Calculated properties

We ran r2SCAN on a Zn atom (bonded to 4 O; 3.97 Å from the defect) at an O vacancy holding one H (charge -1; as H on metal; the missing O was bonded to 3 In and 1 Zn; nearest metals In at 2.0 Å, Zn at 2.4 Å, In at 2.4 Å, In at 2.5 Å and Zn at 2.9 Å) in amorphous In-Ga-Zn-O (In:Ga:Zn = 2:1:3) (remark: such values missed their lab check; a learned potential made the glass; metals trap two of the electrons, and in HSE06 such forms are almost never as stable as charge +1; includes a lasting rearrangement of the glass) and found that its quadrupole coupling C_Q of ⁶⁷Zn is 30.2 MHz and its field-gradient asymmetry η is 0.69.
When rupture of the Si-N bond of Si(NHSiH₃)₂(OH)-NHSiH₃ (cluster model of silicon nitride) in aqueous solution by H₂O₂ with its O-O bond kept (3 further explicit waters, etchant at 1 mol/L, associative path) is calculated with PBE0-D3(BJ)/SMD//B3LYP-D4 (remark: this method missed its lab check; the change with temperature is unreliable; ωB97M-V's Si-N barriers are far below those from measured etch rates), the log10 of the Eyring rate per bond in s⁻¹ (80 °C, 1 mol/L of etchant) is -2.6.
When Fe on Ga's site with added H near the interface of Si3N4 on the polar faces of GaN (3.2 Å into the GaN from interface 1, the Ga face, (0001), of GaN against Si3N4) is calculated with HSE06 (remark: one site in one model; not checked against measurements), the binding energy (positive if bound) relative to a free H atom (Fermi level at the VBM of GaN) is 3.64 eV.
When the rearranged defect that replaces one Si with N in orthorhombic PdSi [No. 62] is calculated with RPBE + defect scattering theory (remark: not checked against measurements; less reliable, as a host atom has left its site; may depend on the cell's size), the residual resistivity in the dilute limit (averaged over directions) is 47.7 μΩ cm per at.%.
When the step along the [-12-10] direction, of the type produced by an offcut toward (0001), on the (10-11)-oriented surface of hexagonal Co [No. 194] (unreconstructed, terrace ending in a close pair of planes, one layer high, from the vicinal (10-12) surface with terraces 5.5 Å wide, lowest-energy edge termination in PBEsol, whose least coordinated atom is Co with 7 neighbours, for the Co atom with 8 neighbours within 2.92 Å) is calculated with PBEsol, the outward displacement from the bulk site (normal to the vicinal surface) is -0.04 Å, the mean change in its bond lengths from the bulk is -1.1 %, the centre of its occupied d states (relative to the Fermi level) is -2.08 eV and the atomic magnetic moment is 1.80 μB.
When an O atom (bonded to 3 In and 1 Ga; 2.63 Å from the defect) at an O vacancy holding one H (charge +1; as H on metal; the missing O was bonded to 3 In and 1 Zn; nearest metals In at 2.0 Å, Zn at 2.0 Å, In at 2.3 Å, In at 2.4 Å and Ga at 3.2 Å) in amorphous In-Ga-Zn-O (In:Ga:Zn = 2:1:1) is calculated with LAK on r²SCAN geometries (remark: such values missed their lab check; a learned potential made the glass), the quadrupole coupling C_Q of ¹⁷O is -2.41 MHz.
When hydrogen at a Σ3 (112)[1-10] symmetrical tilt grain boundary in face-centered cubic iridium (interstitial, 2.76 solute atoms per nm²) is calculated with PBEsol + spin-orbit coupling + Landauer transport (remark: the same calculation in r2SCAN missed its lab check on pure metals' clean boundaries; may not be converged; the boundary changed form in its last relaxation), the specific resistance added to the clean boundary's is -0.026 fΩ m², the specific resistance is 0.575 fΩ m², the mean electron reflection probability is 52.2 % and the Landauer conductance per area is 0.9078 ×10¹⁵ S/m².
When the aqueous half-reaction [Cu(C4H2O4)(H2O)3] + e⁻ ⇌ [Cu(C4H2O4)(H2O)3]⁻ (ligand, in any protonation state: maleate) is calculated with PBE0-D3(BJ)/SMD//B3LYP-D4 with 12 explicit outer waters (remark: the method's mean absolute error on like measurements is 0.19 V), the standard reduction potential vs SHE is 0.06 V.